Computed values

compound; symmetry; case; method; remark; result
excess Co atom dissolved in methylated organosilicate (SiCOH), one –CH3 per Si; -; net charge +1, Fermi energy at midgap, cell average over ground-state sites; DD-PBE0 on r2SCAN geometries; "not checked against measurements; the glass is a bond-switching model"; solution energy (against a free Co atom) -1.27 eV
MoN; #62; Mo-site Ru (RuMo), rich limits from the elemental reference phases or the onset of spontaneous vacancy formation, neglecting secondary compound phases; PBEsol on r2SCAN geometries; "not checked against measurements; the perfect host can distort, which makes this less sure"; "solution energy (Mo-rich, Ru from bulk Ru) 1.90 eV; solution energy (N-rich, Ru from bulk Ru) 0.83 eV"